First-principles data

[HSE06 on r²SCAN geometries] amorphous InGaZnO4, O atom (bonded to 2 Ga and 1 Zn; 3.03 Å from the defect) at an O vacancy holding one H (charge +1; as H on metal; the missing O was bonded to 1 Ga and 3 Zn; nearest metals Zn at 1.8 Å, Zn at 1.9 Å, Zn at 2.6 Å, Ga at 3.0 Å and In at 3.4 Å) (remark: such values missed their lab check; a learned potential made the glass; the sign means little, as η is near 1): quadrupole coupling C_Q of ¹⁷O = 4.67 MHz